compound & space group & system & theory & result \\
\hline
rhombohedral lanthanum copper oxide (LaCuO$_3$) & No. 167 & -2.4% uniaxial deformation along [0001] & AM05 & density of states within about 0.2 eV of the Fermi level 0.272 states/eV per atom \\
cubic Ag-Sn-Bi compound Ag$_4$SnBi & No. 216 & - & r²SCAN+SOC & density of states within about 0.2 eV of the Fermi level 0.383 states/eV per atom \\
Fe7Ga & I4/mmm & -1.5% biaxial strain in the (110) plane & DFT (r2SCAN) & density of states within about 0.2 eV of the Fermi level 0.490 states/eV per atom; spin polarisation near the Fermi level -36.59 %; largest spin moment on one atom 2.703 μB; energy relative to the unstrained cell 1.649 meV/atom; mean in-plane stress, positive in tension -1.947 GPa \\
tetragonal lead germanide (PbGe$_7$) & No. 115 & - & LDA (VWN) & density of states within about 0.2 eV of the Fermi level 0.107 states/eV per atom \\
Ni2Co3 & I4/mmm & - & hybrid DFT (HSE06) & density of states within about 0.2 eV of the Fermi level 0.393 states/eV per atom; spin polarisation near the Fermi level -47.45 %; largest spin moment on one atom 2.217 μB \\
trigonal Ta-W-Ru compound Ta$_3$W$_2$Ru & No. 156 & - & DFT-PBEsol & density of states within about 0.2 eV of the Fermi level 0.505 states/eV per atom; shear modulus (Hill average) 116.9 GPa; Young's modulus (Hill average) 306.1 GPa; elastic constant C11 412.1 GPa; elastic constant C12 188.4 GPa; elastic constant C13 193.6 GPa \\
VSb2 & I4/mcm & on the lattice of FeSb2 & HSEsol & density of states within about 0.2 eV of the Fermi level 0.471 states/eV per atom \\
tetragonal strontium manganese cobalt phosphide (SrMnCoP$_2$) & No. 119 & - & hybrid DFT (HSE06) & density of states within about 0.2 eV of the Fermi level 0.295 states/eV per atom \\